Computed values

pair of neutral C and Zn atoms in vacuum, Φ = V/VC, with VC the bare-nucleus Coulomb repulsion, lowest electronic state found by scalar-relativistic r2SCAN (remark: not checked against measurements) -> screening function (0.4 Å apart) 0.113, screening function (0.45 Å apart) 0.0916, screening function (0.5 Å apart) 0.0727, screening function (0.6 Å apart) 0.0463, screening function (0.7 Å apart) 0.0308, screening function (0.8 Å apart) 0.0211
SiC [F-43m], interstitial helium at an intrinsic stacking fault on the (111) plane, net charge 0 e by r2SCAN (VASP) (remark: not checked against measurements) -> segregation energy (on the lowest site in the fault, negative if bound) -0.577 eV
H-transfer step from adsorbed COH to the Rh(211) surface, COH* → CO* + H* by harmonic transition-state theory on RPBE//rev-vdW-DF2 -> log10 of the forward rate constant in s⁻¹ (200 °C) 9.3, log10 of the forward rate constant in s⁻¹ (300 °C) 9.8, log10 of the forward rate constant in s⁻¹ (400 °C) 10.2, log10 of the backward rate constant in s⁻¹ (300 °C, per site at unit coverages) 0.2
NH3* + O* -> NH2* + OH* step on the Si-terminated NbSi2(10-12) slab by harmonic transition-state theory on rev-vdW-DF2 (remark: this method missed its lab check on barriers; the barrier may be too low, as DFT didn't follow the whole path) -> log10 of the backward rate constant in s⁻¹ (300 °C, per site at unit coverages) 6.1
a-Ta2O5 (4.7 OH/nm²), bis(ethylcyclopentadienyl)ruthenium adsorbed on a full inhibitor layer of ethanol (bound by EtOH + OH* → C2H5O* + H2O; 4.7 per nm²), 1.27 nm² supercell by transition-state theory on r2SCAN+rVV10 (remark: not checked against measurements; one patch of a glass that a learned potential made; the slab has a lower form; with estimated vibrations) -> log10 of the rate constant of molecular desorption in s⁻¹ (150 °C) 12.0
SiClOC(CH3)(CHC(CH3)(O))* → SiOC(CH3)(CHC(CH3)(O))* + Cl* on the Si-terminated IrSi(011) surface (b < a < c) by optB88-vdW//rev-vdW-DF2 (remark: not checked against measurements) -> reaction energy (each species adsorbed separately) 0.37 eV
CH3C(CH2)CH2 adsorbed on the Ru (10-15) facet by rev-vdW-DF2 (remark: this method missed its lab check) -> formation energy (against CH4(g) and H2(g)) 1.53 eV
clean monoclinic ZrO2(-111) slab, C atom (in C4F4; bonded to 2 F and C, and to O of the surface) of reacted hexafluorobutadiene (split into C4F4 (on O and Zr) and 2 × F (on Zr)), adsorption density 0.75 nm⁻² by r2SCAN+rVV10 (remark: other products may be lower) -> shortest bond length C-F 1.33 Å, longest bond length C-F 1.48 Å, bond length C-C 1.48 Å, bond length C-O (to the surface) 1.35 Å, height above the adsorbate-free surface's top heavy atom 0.9 Å
a-GaZnO (Ga:Zn = 1:5), O atom (of those within 4 Å) whose 1s level changes most at an O vacancy holding one H (charge +1) by HSE06 ΔSCF on r2SCAN geometries (remark: not checked against measurements; a learned potential made the glass; some sites include a lasting rearrangement of the glass) -> scatter (1σ) of the core-level O 1s binding-energy shift (over 6 sites) 0.59 eV
Si(100)-(2×1) passivated with one H per dimer atom, in which 3.4 H/nm² have been swapped for Br, 1.18 nm² surface cell by r2SCAN+rVV10 (remark: this method missed its lab check on level shifts) -> shift of the vacuum level from the unmodified surface (against the potential deep in the slab) 0.65 eV
reaction 2 Co(acac)2(g) + 9 Al(CH3)3(g) → Co2Al9(s) + 5/6 CH3CHCH2(g) + 21/2 C2H4(g) + 8 CO(g) + 31/2 CH4(g), acac: acetylacetonate by RPBE//rev-vdW-DF2 (remark: this method missed its lab check, putting depositions too far uphill) -> electronic reaction energy 1.28 eV, reaction free energy with each gas at 1 bar (200 °C) -13.29 eV, reaction free energy with each gas at 1 bar (300 °C) -16.12 eV, reaction free energy with each gas at 1 bar (400 °C) -18.88 eV
the reaction SiClI2* → SiI2* + Cl* on Si-terminated hexagonal MoSi2(10-11) by r2SCAN+rVV10//rev-vdW-DF2 (remark: not checked against measurements; the surface itself rearranges) -> reaction energy (each species adsorbed separately) -0.79 eV
a-GaZnO (Ga:Zn = 1:1), O atom (neighbours Ga at 1.82 Å (which has 4 O), Ga at 1.83 Å (4 O), Ga at 2.19 Å (5 O); 2.4 Å from the defect) at interstitial H (charge -1; as H on metal; nearest metals Ga at 1.6 Å, Ga at 2.2 Å, Ga at 3.0 Å, Zn at 3.1 Å and Zn at 3.3 Å) by DFT (r2SCAN) (remark: such values missed their lab check; a learned potential made the glass; usually not the lowest form at this charge) -> quadrupole coupling C_Q of ¹⁷O 4.80 MHz, field-gradient asymmetry η 0.84
CHC(C)O* + O* → CC(C)O* + OH* step on the (321) surface of Mo by rev-vdW-DF2 (remark: this method missed its lab check) -> activation barrier from the separately adsorbed reactants 1.88 eV
low quartz (SiO2), pair made of interstitial oxygen and silicon-site zirconium, charge +2, spin 1, about C1 symmetry, nucleus: Si with 4 O at 1.56 to 1.91 Å, 2.76 Å from the atom with the most spin by PBEsol on HSE06 geometries -> net spin on the atom (in its Voronoi cell) 0.025 electrons
amorphous InGaZnO4 (cooled at 3 K/ps), O atom (bonded to 3 In and 1 Ga; 3.23 Å from the defect) at an O vacancy holding two H (charge +2; as one H on metal and a hydroxyl; the missing O was bonded to 2 In and 1 Ga; nearest metals Ga at 1.9 Å, In at 2.0 Å, In at 2.3 Å, Ga at 3.3 Å and Zn at 3.6 Å) by DFT (r2SCAN) (remark: not checked against measurements; a learned potential made the glass; without the cell's charged background, about 0.2 eV higher per unit of positive charge; with the core hole its sign may differ) -> initial-state O 1s binding-energy shift (relative to its element's mean in the defect-free film) 0.27 eV, initial-state O 1s binding-energy shift (relative to the same atom without the defect) 0.06 eV
gaseous Al(CH3)3 by ωB97M-V//r2SCAN+rVV10 (remark: only r2SCAN+rVV10 has a lab check's verdict) -> dimerisation energy (per dimer, negative if bound) -0.97 eV
cubic Y2O3 [Ia-3], vacancy of Y, charge 0, spin 1/2, on the Y site with 6 O at a mean 2.28 Å, about C2 symmetry, nucleus: O with 4 Y at 2.29 to 2.31 Å, 2.87 Å from the atom with the most spin, mean of 2 alike by hybrid DFT (HSE06) -> isotropic ¹⁷O hyperfine coupling a -3.28 MHz, axial ¹⁷O hyperfine coupling b (A∥ = a + 2b) -3.11 MHz, quadrupole coupling eQVzz/h of ¹⁷O 0.92 MHz, field-gradient asymmetry η 0.82, net spin on the atom (in its Voronoi cell) 0.017 electrons, net s spin on the atom (in its PAW sphere) 0.001 electrons
the aqueous cleavage of the Si-Si bond of Si(SiH3)(OH)F-SiH3 (a cluster model of silicon) by water, 3 further explicit waters, in pure water, associative path by LC-ωPBE-D3(BJ)/SMD//B3LYP-D4 (remark: this method missed its lab check; the change with temperature is unreliable) -> log10 of the Eyring rate per bond in s⁻¹ (80 °C, in pure water) -2.5, log10 of the Eyring rate per bond in s⁻¹ (160 °C, in pure water) -1.3
gaseous Mo(CO)3⁻, doublet, anion of: tricarbonylmolybdenum by ωB97X-D3(BJ) -> Mo-C distance (center to ligand) 1.902 Å, C-Mo-C angle 84 degrees
Co [P63/mmc], oxygen diffusing interstitially, ferromagnetic, in the slowest direction, nearly isotropic by RPBE + harmonic transition-state theory (remark: this method missed its lab check on diffusivities) -> log10 of the diffusivity in m²/s (100 °C) -18.0, log10 of the diffusivity in m²/s (400 °C) -12.9, log10 of the diffusivity in m²/s (800 °C) -10.6, activation energy of diffusion (Arrhenius slope at 400 °C) 0.83 eV, log10 of the diffusion prefactor D0 in m²/s (400 °C) -6.7
monoclinic HfO2, pair made of oxygen-site nitrogen and hafnium-site barium, charge -1, at a 3-fold site of O, C1 symmetry, local vibrational mode: the only one, mainly a stretch of O-N by DFT (r2SCAN) (remark: its lab check passed, but had no case like this) -> isotope shift of the harmonic wavenumber (¹⁵N in place of ¹⁴N at the defect's N) -18.7 cm-1, isotope shift of the harmonic wavenumber (¹⁸O in place of ¹⁶O at an O 1.50 Å from the defect's N) -14.0 cm-1
the aqueous equilibrium [VO2(H2O)4]⁺ + C2H2O4 ⇌ [VO(C2HO4)(OH)(H2O)2]⁺ + 2 H2O, ligand, in any protonation state: oxalate by ωB97M-V/SMD//B3LYP-D4 with no outer waters (remark: not checked against measurements, and ωB97M-V/SMD's mean absolute error on binding constants is 8.1 log units) -> log10 of the equilibrium constant at 25 °C -1.4, standard Gibbs energy of reaction at 25 °C 8.0 kJ/mol
hydroxylated MgO(111) with 13.1 bridging OH per nm², reaction O-H* + MoO2Cl2 → O-MoO2Cl* + HCl (first ligand exchange), 0.91 nm² surface cell by transition-state theory on r2SCAN+rVV10 (remark: this method missed its lab check on barriers) -> log10 of the rate constant of crossing the barrier in s⁻¹ (from the adsorbed state, 100 °C) 9.9, log10 of the rate constant of crossing the barrier in s⁻¹ (from the adsorbed state, 200 °C) 10.5, log10 of the rate constant of crossing the barrier in s⁻¹ (from the adsorbed state, 300 °C) 10.8, log10 of the rate constant of crossing the barrier in s⁻¹ (from the adsorbed state, 400 °C) 11.1